1. Li2CuN [Cmcm]: r2SCAN+rVV10 calculated density 3.64 g cm⁻³, energy relative to the most stable decomposition products 20 meV atom⁻¹, atomisation energy per atom 3.40 eV atom⁻¹
2. NiWN2 [P63/mmc]: r²SCAN calculated density 11.79 g cm⁻³, energy relative to the most stable decomposition products 30 meV atom⁻¹, atomisation energy per atom 5.87 eV atom⁻¹